Computed values

tetragonal Cd₄MgS₅ (space group I-4m2, #119)
functional: BEEF-vdW
harmonic average of the effective mass of holes over crystal directions: 0.428 m_e
Hill-averaged shear modulus G_H: 16.68 GPa
E_VRH: 45.14 GPa
second-order elastic constant C11: 79.40 GPa
second-order elastic constant C12: 29.72 GPa

monoclinic Ba₂Br₂O₂Zn (space group C2/m, #12)
functional: r²SCAN
remark: doubtful
harmonic average of the effective mass of holes over crystal directions: 3.023 m_e

rhombohedral AlGa₃P₃Sb (space group R3m, #160)
functional: HISS
harmonic average of the effective mass of holes over crystal directions: 0.226 m_e
highest Γ-point phonon frequency of the simulation cell: 420.4 cm^-1

CsBiSeTe (space group R3m)
functional: r²SCAN
remark: doubtful
harmonic average of the effective mass of holes over crystal directions: 0.647 m_e

tetragonal AsNaO₄Zn (space group I-4, #82)
functional: r²SCAN
remark: doubtful
harmonic average of the effective mass of holes over crystal directions: 5.811 m_e

Cu3NbSe3Te (space group R3m)
functional: PBEsol
harmonic average of the effective mass of holes over crystal directions: 0.482 m_e
Hill-averaged shear modulus G_H: 25.57 GPa
E_VRH: 63.29 GPa
second-order elastic constant C11: 69.71 GPa
second-order elastic constant C12: 20.46 GPa

trigonal Be₄Hg₂S₃Se₃ (space group P3m1, #156)
functional: r²SCAN
harmonic average of the effective mass of holes over crystal directions: 0.696 m_e

triclinic Ga₃S₂Se (space group P-1, #2)
functional: HSE06+D3(BJ)
harmonic average of the effective mass of holes over crystal directions: 0.372 m_e
Hill-averaged shear modulus G_H: 24.46 GPa
E_VRH: 60.82 GPa
highest Γ-point phonon frequency of the simulation cell: 361.7 cm^-1
mixing enthalpy with respect to R-3m GaS and R-3m GaSe: 2.836 meV/atom
isotropic Poisson ratio (VRH): 0.243